Within LDA, a neutral Ga vacancy (12-fold site) in UCoGa5 [P4/mmm] (28-atom cell, from the pure elements) (remark: doubtful) is found to have a formation enthalpy of 2.30 eV.
Within v2-sregTM, MgPd2As [Cmcm] is found to have an average DOS within approximately ±0.2 eV of the Fermi level of 0.368 states/eV per atom.
Within r2SCAN, the (11-20) surface of AuInBi [P63mc] (4.5 Å film) is found to have a surface energy of 0.52 J m⁻².
baddeleyite-type titanium dioxide [P2₁/c] was studied in r2SCAN50, where its calculated width of the largest electronic gap close to E_F equals 7.399 eV and its calculated highest occupied to lowest unoccupied eigenvalue gap equals 7.399 eV. In experiments on TiO2 (phase not stated), the band gap is 3.0 eV (bulk).
Within PBEsol, a substitutional molybdenum impurity at the vanadium site in Ti₂VCN₂ [I4/mmm] (1 in 5) is found to have an average DOS within approximately ±0.4 eV of the Fermi level of 0.426 states/eV per atom.
Hf₂ZrNi₄Si₄ [C2/m] was studied in r2SCAN, where its lattice constant a equals 7.422 Å, its unit-cell edge length b equals 12.59 Å and its c-axis length equals 3.831 Å.
the RbCaSb (1 0 0) surface [P4/nmm] (10.7 Å film) was studied in PBEsol, where its surface energy equals 0.44 J m⁻².
OsOBrCl [C2/c] was studied in r2SCAN+D3(BJ), where its average DOS within approximately ±0.4 eV of the Fermi level equals 0.252 states/eV per atom and its ΔH_mix relative to OsOCl₂ (Immm) and OsOBr₂ (Immm) equals 0.928 meV per atom.
the BaRuZnP (1 0 0) surface [P4/nmm] (7.9 Å film) was studied in optB88-vdW (remark: doubtful: it includes the strain energy of another functional's geometry), where its surface energy equals 0.92 J m⁻².
Within WC, a neutral Cd vacancy (site 1 of 2) in MgCd2S3 [P3m1] (24-atom cell, from the pure elements) (remark: doubtful: it includes the strain energy of another functional's geometry) is found to have a formation enthalpy of 4.30 eV.
Within rev-vdW-DF2, the Rb₂SrSnTe₄ (1 0 0) surface [I-42m] (13.0 Å film) (remark: doubtful: it includes the strain energy of another functional's geometry) is found to have a surface energy of 0.29 J m⁻².
Within PET-OMAD-S (machine-learned potential), LaAu₂AgAl₂ [P-3m1] (remark: without LO-TO splitting) is found to have a highest optical phonon frequency at Γ of 272 cm^-1.